DFT results

[DFT-r2SCAN] L12 Pd3Sn (Pm-3m, no. 221): interband imaginary permittivity ε″ at 0.5 eV = 38, interband imaginary permittivity ε″ at 0.75 eV = 42, interband imaginary permittivity ε″ at 1 eV = 45, interband imaginary permittivity ε″ at 1.25 eV = 62, interband imaginary permittivity ε″ at 1.5 eV = 55, interband imaginary permittivity ε″ at 2 eV = 34